Compound & Symmetry & Case & Method & Remark & Result & experiment \\
\hline
tetragonal ordered Hf₀.₅Ti₀.₅O₂ & P4̄2₁m & (100) slab, t_film = 4.7 Å & DFT-LDA & - & theoretical energy gap 3.62 eV & Hf0.5Ti0.5O2 (orthorhombic, Pbcn): optical gap = 3.42 eV (film, annealed, indirect allowed transition, XPS Hf:Ti 0.38:0.62, optical absorption) \\
layered lithium cobalt dioxide & - & neutral F at an interstitial site (Fᵢ), 28-atom cell, μ_i = μ_i(pure element) & r²SCAN & doubtful & E_f 1.84 eV & - \\
rhombohedral K₄PtNi & R3̄m & (112̄0) slab, t_film = 10.7 Å & GGA-PBEsol & doubtful: the smearing may have much effect on the result & highest spin moment of any atom 0.340 Bohr magnetons; DOS spin polarization near E_F -51.60 % & - \\
rhombohedral In₃GaP₃As & R3m & neutral P antisite on the Ga site (P_{Ga}), 32-atom cell, μ_i = μ_i(pure element) & PET-OMat-S (machine-learned potential) & - & E_f 1.96 eV & - \\
monoclinic Ti₂GeO₆ & C2 & - & GGA-PBEsol & doubtful & m_e* 1.84 m0 & - \\
alpha-quartz silicon(IV) oxide & P3₁21 & - & GGA-PBEsol & doubtful: it includes the strain energy of another functional's geometry & formation energy -2.86 eV/atom & formation enthalpy = -910.94 kJ/mol, or -3.1471 eV/atom (alpha, 298 K) \\
monoclinic Al₂NP & Cm & P-site Si (Si_{P}), with 12.5% silicon and -2.25% equibiaxial strain parallel to (101̄0) in the ordered crystal's frame & GGA-PBE & - & theoretical HOMO-LUMO gap 0.000 eV & - \\
O'3-sodium nickel dioxide & C2/m & (100) slab, t_film = 5.0 Å & r²SCAN & - & magnetic moment 0.25 μB per atom & - \\
MgCdZn2O4 & Amm2 & - & GGA-PBE & doubtful: it includes the strain energy of another functional's geometry & formation energy -1.58 eV/atom & - \\
rhombohedral BiSbSe₂Te & R3m & freestanding sheet, 1L & PBE+D3(BJ) & - & electron affinity 4.67 eV & - \\
monoclinic SnSi₅Ge₆ & Cm & - & PET-OMat-S (machine-learned potential) & - & formation energy 0.05 eV/atom & - \\
orthorhombic ordered Sn₀.₅Ge₀.₅O₂ & Pmn2₁ & - & GGA-PBEsol & - & theoretical maximum gap around the Fermi energy 0.436 eV; theoretical HOMO-LUMO gap 0.436 eV & - \\
In2B2AsP3 & Pm & Ge substituting for In (next to 1 As and 3 P), 1 in 8 & GGA-PBEsol & - & substitutional energy -0.31 eV & - \\
GeSiCSn & R3m & (11-20) surface, 7.5 Å film & GGA-PBEsol & - & ionization potential 4.55 eV & - \\
TiSiO4 & Cmmm & - & rigid-ion Morse (force field) & - & G_H 128.7 GPa; Young's modulus E in the Hill approximation 332.8 GPa; Hill-averaged Poisson ratio 0.293; longitudinal sound velocity v_l (polycrystalline) 10.31 km s⁻¹; polycrystalline transverse sound velocity 5.579 km s⁻¹; θ_D from the mean sound velocity 879.3 K & - \\
orthorhombic calcium titanium trioxide & Pnma & (001) slab, t_film = 5.3 Å & r²SCAN & - & ionization potential 6.32 eV & - \\
MnP-type NiSi & Pnma & (100) surface, 7.6 Å film & MACE-MPA-0 (machine-learned potential) & - & surface energy γ 2.03 J m⁻² & - \\
orthorhombic ordered Ga₀.₂Al₀.₈P & Imm2 & - & DFT-LDA & doubtful & m_e* 0.32 m0 & - \\
rhombohedral Rb₂Sn₂O₃ & R3̄m & - & GGA-PBE & doubtful: it includes the strain energy of another functional's geometry & formation energy -1.39 eV/atom & - \\
PbBi2TiO6 & R3 & neutral Bi vacancy (site 2 of 2), 30-atom cell, from the pure elements & GGA-PBEsol & - & E_f 3.68 eV & - \\
tetragonal MgHg₂Te₃ & I4̄m2 & - & SevenNet-l3i5 (machine-learned potential) & - & lowest zone-center optical phonon frequency (negative if imaginary) 20.71 1/cm & - \\
tetragonal Ti₂CN & P4/mmm & - & GGA-PBEsol & - & N(E) within ~0.4 eV of E_F 0.293 states/eV per atom & - \\
tetragonal ScNi₂Si₂ & I4/mmm & - & GGA-PBE & - & N(E) within ~0.4 eV of E_F 0.644 states/eV per atom & - \\
GaAl2BN4 & Aem2 & - & GGA-PBE & - & formation energy -0.95 eV/atom & - \\